DFT results

HfTiSi2S8 (I-4m2) by r2SCAN (remark: doubtful: the cell and its end members may not have kept one structure) → alloy formation enthalpy from the I41/amd parent compounds HfSiS4 and TiSiS4 6.317 meV atom⁻¹